Calculated properties

* ordered In0.5Ga0.5AlO3 (space group Cm): revPBE (remark: doubtful: the cell and its end members may not have kept one structure) mixing energy relative to GaAlO3 and InAlO3 in the Cm structure -20.46 meV per atom